HfO<sub>4</sub>Zr in Pc, Mn-on-Hf substitution, spin magnetic moments of 3 and 4 μB in charge states 0 and -1, respectively by r2SCAN + one-dimensional multiphonon theory with HSE06 coupling (remark: the host also self-traps holes; near or past the s-wave limit, so it only shows fast capture; such values missed their lab check badly, and real capture can be far faster) => direct multiphonon capture cross-section at 300 K (hole capture at charge -1) 3.5e-14 cm²
diamond cubic Si in Fd-3m, Ca interstitial defect, spin magnetic moments of 0 and 1 μB in charge states +2 and +1, respectively by HISS (remark: from an extrapolated curve; such barriers missed their lab check, and real ones can be far lower) => classical capture barrier from the configuration-coordinate curves (electron capture at charge +2) 0.84 eV
SiH3(NMe2) adsorbed on 4H-SiC(0001), with one OH on each top Si atom, coverage 1.02 per nm², intact by rev-vdW-DF2//r2SCAN+rVV10 (remark: not checked against measurements; an idealized termination) => adsorption energy (negative if bound) -0.49 eV
Mo in Im-3m, randomly placed interstitial B atoms, 6.0 per 100 lattice sites by DFT-PBEsol => density 10.2 g/cm³, volume change from the perfect crystal with as many sites (uncertain by 0.5 points or more) 3.8 %
low-density amorphous InGaZnO<sub>4</sub> (4.75 g/cm³), O atom (of a hydroxyl; neighbours Ga at 1.96 Å (which has 4 O), In at 2.23 Å (5 O), Zn at 2.25 Å (4 O); H at 0.969 Å; 0.97 Å from the defect) at interstitial H (charge -1; as a hydroxyl; nearest metals Ga at 2.4 Å, Zn at 2.6 Å, In at 2.6 Å, Ga at 3.0 Å and Ga at 3.1 Å) by LAK ΔSCF on r2SCAN geometries (remark: a learned potential made the glass; metals trap two of the electrons, and in HSE06 such forms are almost never as stable as charge +1; includes a lasting rearrangement of the glass; without the cell's charged background, about 0.2 eV higher per unit of positive charge) => core-level O 1s binding-energy shift (relative to its element's mean in the defect-free film) 1.98 eV
near-interface Si dangling bond with three O back-bonds at SiO<sub>2</sub>/Si-strained Si<sub>0.75</sub>Ge<sub>0.25</sub>(001), 3.6 Å into the amorphous SiO2 from interface 2, total charge 0, reaction: Si-H + H2O → Si-OH + H2 by RPBE (remark: one path at one site in one model; the products have a lower arrangement; not checked against measurements) => energy of the final state relative to the neutral passivated site alone and H2O in the gas -0.12 eV
CF<sub>2</sub> on Ir(211) by rev-vdW-DF2 (remark: this method missed its lab check) => formation energy (against HF(g), CH4(g) and H2(g)) 1.32 eV
bare (111)-oriented rhodium surface, surface Rh atom (bonded to 9 Rh, and to C and Al of the adsorbate; 0.2 Å above the adsorbate-free surface's top heavy atom; one of 2 alike) beside intact adsorbed AlHMe2, surface coverage 1.01 nm⁻² by RPBE ΔSCF on r2SCAN+rVV10 geometries (remark: its lab check passed, but had no case like this; at best metastable, as a reacted form is lower) => core-level Rh 3d5/2 binding energy (from the Fermi level, calibrated to one measured line) 307.16 eV, core-level Rh 3d5/2 binding-energy shift (relative to the substrate's own line) -0.06 eV
AlCo in Pm-3m, freestanding 0.8-nm-thick (110)-oriented thin film, 4 ML thick by RPBE on rescaled PBEsol geometries (remark: this method missed its lab check on elements' work functions) => work function 4.72 eV
lanthanum and niobium co-doped HfO<sub>2</sub>, monoclinic P21/c polymorph, 3.12% and 3.12% of cation sites respectively, zero external stress, random alloy modelled by one Hf<sub>30</sub>LaNbO<sub>64</sub> SQS by HSE06 on r2SCAN+rVV10 geometries (remark: not checked against measurements) => highest filled level relative to the polar Pca21 phase's (aligned at the anions) -0.01 eV, lowest empty level relative to the polar Pca21 phase's (aligned at the anions) -0.08 eV
anatase polymorph of TiO<sub>2</sub> doped substitutionally with 2 Al (for Ti) and interstitially with 2 H per 8 formula units, most stable ordering identified (P21), optimized at zero stress, undistorted anatase axes labeled so that a ≤ b, single-domain state at 0 K and fixed strain by DFT (LDA) (remark: the same calculation in r2SCAN+rVV10 missed its lab check) => mean static permittivity 26.7, static permittivity along a 32.1, static permittivity along b 32.1, static permittivity along c 15.9
F⁻ formation from gaseous CF<sub>2</sub>CFCF<sub>2</sub> by electron-induced ion-pair dissociation, leaving CF<sub>2</sub>CFCF⁺, parent molecule: pentafluoroallyl radical by ωB97M-V//ωB97X-D3(BJ) (remark: not checked against measurements) => thermochemical threshold energy at 0 K 10.07 eV
fully strained Al<sub>0.5</sub>Ga<sub>0.5</sub>N epilayer on GaN(0001), Al atom (bonded to 4 N at 1.90 to 1.91 Å; 1.0 Å into the Al0.5Ga0.5N from the interface at the N face (000-1) of GaN) in a stack by PBEsol ΔSCF on HSE06 geometries (remark: atoms' shifts narrowly missed their lab check; one small model of the interface; the alloy is an ordered stand-in; the frozen core made Al's shifts 12% off in test molecules) => core-level Al 2p binding-energy shift (relative to the mean line inside the Al0.5Ga0.5N) -0.08 eV, initial-state part of the Al 2p shift (relative to the mean line inside the Al0.5Ga0.5N) -0.08 eV, final-state (screening) part of the Al 2p shift (relative to the mean line inside the Al0.5Ga0.5N) 0.00 eV
a-Si<sub>3</sub>N<sub>4</sub> surface bearing 4.3 NH<sub>2</sub> groups and 4.3 NH groups per nm², reaction N-H* + ZrCp(NMe2)3 → N-Zr(C5H5)(NMe2)2* + HNMe2 (ZrCp(NMe2)3 = (cyclopentadienyl)tris(dimethylamido)zirconium), in-plane cell area 1.16 nm², pressure of the gas 10 Pa by transition-state theory on r2SCAN+rVV10 (remark: this method missed its lab check on sticking probabilities; its edge-sharing tetrahedra may be unusually reactive; one patch of a glass that a learned potential made; the slab has a lower form) => log10 of the net rate per site in s⁻¹, ignoring competing reactions (150 °C) 2.8, log10 of the net rate per site in s⁻¹, ignoring competing reactions (250 °C) 1.5, log10 of the net rate per site in s⁻¹, ignoring competing reactions (350 °C) 0.6, log10 of the net rate per site in s⁻¹, ignoring competing reactions (450 °C) -0.1
rutile O<sub>2</sub>Ti, Sr-on-Ti substitution by DFT-r2SCAN => unpaired electrons (charge 0) 0.0, unpaired electrons (charge -1) 1, unpaired electrons (charge -2) 0.0
SiOCH model surface of methylated a-SiO<sub>2</sub> (2.8 Si-CH<sub>3</sub>/nm², 1.4 OH/nm²), bis(cyclopentadienyl)cobalt adsorbed on a full inhibitor layer of (dimethylamino)trimethylsilane (bound by SiMe3(NMe2) + H* → SiC3H9* + C2H7N; 0.7 per nm²), in-plane cell area 1.45 nm², pressure of the gas 10 Pa by transition-state theory on rev-vdW-DF2//r2SCAN+rVV10 (remark: not checked against measurements; one patch of a glass that a learned potential made; the slab may have a lower form; with estimated vibrations) => log10 of the equilibrium fractional coverage by the intact molecule, ignoring reactions (250 °C) -7.7
the gas-phase dissociative ionization e⁻ + CaH2 → CaH + H⁺ + 2 e⁻ by PBE0-D3(BJ)//ωB97X-D3(BJ) (remark: not checked against measurements) => thermochemical threshold energy at 0 K 16.00 eV
reactant complex of the gas-phase abstraction Pt(MeCp)(CH3)3 + NH2 → Pt(MeCp)(CH2)(CH3)2 + NH3, multiplicity: doublet by ωB97X-D3(BJ) => C-H distance (bond that the reaction breaks) 1.10 Å, C-H Mayer bond order (bond that the reaction breaks) 0.95, N-H distance (bond that the reaction forms) 2.74 Å, N-H Mayer bond order (bond that the reaction forms) 0.00
dissociative ionization of gas-phase TiF<sub>3</sub>(NH<sub>2</sub>) by electron impact to give TiF<sub>2</sub>(NH<sub>2</sub>)⁺ + F + 2e⁻ by B2GP-PLYP-D3(BJ)//ωB97X-D3(BJ) (remark: not checked against measurements) => thermochemical threshold energy at 0 K 13.83 eV
t-Te, Na interstitial defect, using elemental reference phases for the atomic chemical potentials by r2SCAN+rVV10 with HSE06 band edges (remark: an unsure finite-size correction; a lower state may be missing; not checked against measurements) => formation energy with Fermi level in mid gap -0.73 eV, most stable charge with Fermi level in mid gap 1 e
Si(001) with an overlayer of SiO<sub>2</sub> (model 2), Si atom (bonded to 1 F at 1.61 Å and 3 Si at 2.31 to 2.42 Å; bonded to the added F; 1.5 Å into the Si from the interface) at an O vacancy with added 2 F (charge 0; 0.4 Å into the amorphous SiO2 from the interface) in a stack by r2SCAN ΔSCF on HSE06 geometries (remark: atoms' shifts narrowly missed their lab check; one small model of the interface; the frozen core made Si's shifts 12% too large in test molecules) => core-level Si 2p binding-energy shift (relative to the mean line inside the Si without the defect) 1.13 eV
otherwise bare Si(001)-2×1 surface with rebonded SB-type steps, reaction H* + H* → H2(g) (recombinative desorption) at the two atoms of the upper terrace's last dimer (Ge-H and Ge-H), 4.73 nm² simulation cell by rev-vdW-DF2//r2SCAN+rVV10 (remark: r2SCAN+rVV10 missed its lab check on barriers; a structure isn't fully relaxed; the steps were kept buckled, though a level form with spins is lower in some methods) => reverse barrier (from the adsorbed products) 0.79 eV
transition state of the gas-phase reaction CoCp2 + Si(NH2)4 → Co(NHSi(NH2)3)Cp + CpH, doublet path; second reactant: a molecular model of an amino group; surface modeled: silicon nitride by ωB97X-D3(BJ) (remark: another of the model's groups binds in the highest saddle, which may lie too low) => magnitude of the imaginary frequency 1349 cm-1, Co-Si distance (additional bond between the two reactants) 2.60 Å, Co-Si Mayer bond order (additional bond between the two reactants) 0.13, Co-N distance (additional bond between the two reactants) 2.00 Å, Co-N Mayer bond order (additional bond between the two reactants) 0.54, total Hirshfeld charge on the first reactant's atoms -0.17 e
reaction WHCp2* → WCp2* + H* on W(110) by rev-vdW-DF2 => W-H distance in the transition state (breaking bond) 2.36 Å, magnitude of the transition state's imaginary frequency (rigid slab) 407 cm-1, net Bader charge on the adsorbate in the transition state -1.47 e, zero-point correction to the forward barrier -0.09 eV
polar orthorhombic (Pca21) Hf0.5Zr0.5O2 with Gd on 12.5% of the cation sites and compensating vacancies on 3.12% of the O sites, (001) film at +2% biaxial strain, one quasi-random Hf14Zr14Gd4O62 cell by r2SCAN+rVV10 => effective coordination number of O 3.3, mean bond length of O 2.156 Å
the aqueous cleavage of the Ge-H bond of GeH(GeH3)2-H (a cluster model of germanium) by HF with HCl, 3 further explicit waters, etchant at 1 mol/L, its parts already together, direct path with no adduct by LC-ωPBE-D3(BJ)/SMD//B3LYP-D4 (remark: this method missed its lab check; ωB97M-V's barriers for Ge and SiGe are far above those from measured etch rates) => Gibbs energy barrier at 25 °C (largest rise from the reactants or any minimum reached first) 126.5 kJ/mol, log10 of the Eyring rate per bond in s⁻¹ (25 °C, 1 mol/L of preassociated etchant) -9.4
BN in F-43m, As-on-B substitution, defect charge +1, spin moment 1 μ<sub>B</sub>, 1×10²⁰ defects per cm³, phonon-electron scattering not included by r2SCAN + T-matrix and Boltzmann transport (remark: this method missed its lab check on dopants that give free carriers; the defect's scattering is probably a little low; leaves out scattering by the defect's spin or reorientation) => lattice thermal conductivity at 300 K (free paths limited by boundaries to 20 nm) 53.2 W/(m K), lattice thermal conductivity at 300 K (free paths limited by boundaries to 100 nm) 119 W/(m K), lattice thermal conductivity at 300 K (free paths limited by boundaries to 1000 nm) 193 W/(m K)
isolated neutral I–Os diatomic system, lowest electronic state found, interaction energy divided by the bare nuclear Coulomb repulsion by scalar-relativistic r2SCAN (remark: not checked against measurements; lacks spin-orbit coupling, which matters here) => screening function (2 Å apart) 1.38e-05, screening function (2.2 Å apart) -7.91e-05, screening function (2.4 Å apart) -0.000114
CH<sub>3</sub>C on Co(0001) by r2SCAN+rVV10//rev-vdW-DF2 (remark: the same calculation in rev-vdW-DF2 missed its lab check) => formation energy (against CH4(g) and H2(g)) 1.84 eV
initially bare InP(110), after adsorbing 10.9 H per nm², reaction H(g) → H(surface), 1.47 nm² cell by RPBE//r2SCAN+rVV10 (remark: r2SCAN+rVV10 missed its lab check on metals; a rebuilt layer, which a real surface needn't reach) => mean reaction energy (from zero up to this coverage) -2.26 eV
amorphous Al2O3 with 7.2 OH per nm², reaction C6H6O3P* + H* → C6H6 + HO3P* at a full inhibitor layer of phenylphosphonic acid (bound by PhPO3H2 + OH* → PC6H6O3* + H2O; 3.6 per nm²), 1.11 nm² cell by rev-vdW-DF2//r2SCAN+rVV10 (remark: r2SCAN+rVV10 missed its lab check on layers' densities and losses; a higher saddle may lie on the way; one patch of a glass that a learned potential made; the slab has a lower form) => activation barrier 2.61 eV
LiMgPdSb in F-43m, r2SCAN structure by HSE06 + Boltzmann transport with a constant mean free path (remark: not checked against measurements; the lattice has imaginary phonons at 295 K in one or more functionals) => transverse orbital magnetoresistance Δρ/ρ (averaged over three axes, with field times mean free path at 100 T nm) 3.4 %, transverse orbital magnetoresistance Δρ/ρ (averaged over three axes, with field times mean free path at 1000 T nm) 120 %, longitudinal orbital magnetoresistance Δρ/ρ (averaged over three axes, with field times mean free path at 100 T nm) 2.7 %, longitudinal orbital magnetoresistance Δρ/ρ (averaged over three axes, with field times mean free path at 1000 T nm) 33 %